Calculated properties

Calculations on O-site Cl neighboring Cu-site Na in cubic red copper oxide (Pn-3m) (charge state +1) with r2SCAN (remark: such values missed their lab check, which had only other elements) yield a Cu 2p E_B(defective) − E_B(pristine) in the initial-state picture for an atom 2.7 Å from the defect centre of 0.58 eV, a Cu 2p E_B(defective) − E_B(pristine) in the initial-state picture for an atom 2.9 Å from the defect centre of 0.73 eV, a ΔE_B(Cu 2p) relative to the perfect crystal (initial state, mean of 2 atoms 3.1 Å from the defect centre) of 0.38 eV, a Cu 2p E_B(defective) − E_B(pristine) in the initial-state picture for an atom 3.2 Å from the defect centre of 0.74 eV, a Cu 2p E_B(defective) − E_B(pristine) in the initial-state picture for an atom 3.3 Å from the defect centre of 0.29 eV and a ΔE_B(Cu 2p) relative to the perfect crystal (initial state, mean of 2 atoms 3.4 Å from the defect centre) of 0.32 eV.